DFT results

Task: estimate the rev-vdW-DF2 result for Hf₂MoSnTe₆S₂ (space group #10).
Answer: density of states N(E) averaged over approximately E_F ± 0.4 eV 0.528 states/eV per atom, spin polarization near E_F 14.31 % and largest local spin magnetic moment μ_spin 1.228 Bohr magnetons

Task: estimate the DFT (PBEsol) result for Pb5ZnSe5Te (space group P3).
Answer: ΔE_f -0.36 eV per atom

Task: estimate the vdW-DF-C09 result for ZrSnSe₂S₂ (space group #81) (+0.8% biaxial strain in the (110) plane).
Answer: elastic strain energy 0.468 meV/atom and average in-plane stress (σ_xx + σ_yy)/2 (tensile > 0) 0.343 GPa

Task: estimate the DFT (PBEsol) result for rhombohedral LaCrO₃ (-3% biaxial strain in the (10-10) plane) (remark: doubtful).
Answer: electron effective mass 0.83 m₀

Task: estimate the HSE03 result for AcMnTeO₆ (space group #163).
Answer: largest local spin magnetic moment μ_spin 3.764 Bohr magnetons

Task: estimate the AM05 result for Ti₄MoCN₂ (space group #187).
Answer: density of states N(E) averaged over approximately E_F ± 0.2 eV 0.567 states/eV per atom

Task: estimate the DFT (PBEsol) result for InAgO (space group #67) (at 2.5 GPa).
Answer: mean atomic volume 17.0 Å3/atom

Q: What does DFT (r2SCAN) give for TaNb₃W₂Mo₆ (space group #71)?
A: The unit-cell parameter a is 4.549 angstrom, the b lattice parameter is 8.995 angstrom, the lattice parameter c is 9.611 angstrom, the ρ is 11.85 g/cm3, the mean nearest-neighbour (NN) spacing is 2.748 angstrom and the distance from niobium to the closest atom in its first coordination shell is 2.746 angstrom.